At the r²SCAN+rVV10 level, the molybdenum telluride MoTe₂ in P6₃mc shows a VB1–VB2 splitting of 0.00 eV.

At the DFT-r2SCAN level, TmCuS2 in Pnma shows a VB1–VB2 splitting of 0.01 eV.

At the r²SCAN+rVV10 level, CeP₂O₆F₂ in P3̄m1 shows a VB1–VB2 splitting of 0.46 eV.

At the r²SCAN+rVV10 level, ordered RbNa₀.₅Li₀.₅S in Ibam shows a VB1–VB2 splitting of 0.00 eV.

At the DFT-r2SCAN level, the sodium silver arsenide Na₂AgAs in Cmcm shows a VB1–VB2 splitting of 0.11 eV.

At the DFT-r2SCAN level, the barium lead chromium oxide BaPbCr₂O₈ in C2/m shows a VB1–VB2 splitting of 0.44 eV.

According to r²SCAN+rVV10, the cesium sodium scandium phosphide Cs₂NaScP₂ in Ibam has a VB1–VB2 splitting of 0.47 eV.

At the r²SCAN+rVV10 level, chalcopyrite ZnSnAs₂ shows a VB1–VB2 splitting of 0.00 eV.

According to DFT-r2SCAN, the lithium indium hydride Li₃InH₆ in P2₁/c has a VB1–VB2 splitting of 0.37 eV.

At the DFT-r2SCAN level, pyrochlore Sc₂Si₂O₇ shows a VB1–VB2 splitting of 0.00 eV.

According to DFT-r2SCAN, Na₃OCl in Pm3̄m has a VB1–VB2 splitting of 0.00 eV.

At the r²SCAN+rVV10 level, the barium magnesium antimonide BaMg₂Sb₂ in P3̄m1 shows a VB1–VB2 splitting of 0.00 eV.